Within r²SCAN+rVV10, the reaction HfI4 → HfI3* + I* at a full inhibitor layer of aniline (bound by aniline → C6H6N* + ½ H2; 2.7 per nm²), less one molecule per cell, on clean W(110) (1.48 nm² supercell) is found to have a reacting Hf-I distance at the transition state of 4.65 Å, a reacting Hf-W distance at the transition state of 2.79 Å and a reacting I-W distance at the transition state of 2.73 Å.